Computed values

## LiBiZr2S6 [Pmm2]
MACE-MPA-0+D3(BJ) (machine-learned potential) results
formation energy: -1.13 eV per atom

## O3-sodium cobalt oxide [R-3m, #166], under uniaxial strain of +2.4% in the [1-100] direction
r²SCAN results
volume: 9.4 Å³ per atom

## LaBiAl2O6 [P4/mmm, #123]
r²SCAN results
lattice constant a: 5.330 Å
lattice constant c: 3.774 Å
density: 7.711 g/cm³
mean distance to the nearest neighbour: 2.041 Å

## ordered TaW0.5Mo0.5Se4 [P3m1, #156], ε_biax = +3% in the (0001) plane, all other strains zero
PBE+D3(BJ) results
mean distance to the nearest neighbour: 2.587 Å
shortest distance from Ta to its first shell of neighbours: 2.602 Å
longest distance from Ta to its first shell of neighbours: 2.605 Å

## PdNi3Si4 [Pm], +2% biaxial strain in the (001) plane
LDA results
longest distance from Si to its first shell of neighbours: 2.813 Å
strain normal to the (001) plane: -2.126 %

## AuCrS2 [R-3m, #166]
GGA-PBEsol results
formation energy: -0.51 eV per atom

## FeNiO2 [R-3m, #166]
GGA-PBE results
lattice constant a: 2.982 Å
lattice constant c: 14.78 Å
density: 6.411 g/cm³
mean distance to the nearest neighbour: 2.116 Å

## In2Bi2Te3 [R-3m]
PBE+D3(BJ) results
formation energy: -0.20 eV per atom

## indium monosulfide (InS), two-dimensional (2D) nanosheet, under an in-plane biaxial strain of +1%
LDA results
electron effective mass: 0.37 electron masses

## Pb2BiTaO6 [Pmm2, #25]
GGA-PBEsol results
theoretical smallest direct gap: 1.581 eV

## Ni2Cu3Al5 [P4/mmm]
r²SCAN results
density of states within about 0.2 eV of the Fermi level: 0.214 states/eV per atom

## BAlN2 [P3m1, #156]
PET-MAD-S 1.6 (machine-learned potential) results
lowest optical phonon at the zone centre (negative if imaginary): 171.4 cm⁻¹

## ordered Sn0.5Si0.125Ge0.375 [P3m1, #156]
SevenNet-l3i5 (machine-learned potential) results
volume: 28.8 Å³ per atom

## Co2RuSi6 [P-3m1, #164]
LDA results
formation energy: -0.52 eV per atom

## ordered CdS0.75Se0.25 [R-3m, #166]
r²SCAN results
remark: doubtful: it includes the strain energy of another functional's geometry
formation energy: -0.71 eV per atom

## NbSSe [R3m, #160]
PBE+D3(BJ) results
volume: 19.8 Å³ per atom